Computed values

Calculations on Al2Cr(001) surface [I41/amd, no. 141] (thickness t = 5.8 Å) with DFT (r2SCAN) yield a WF of 4.51 eV.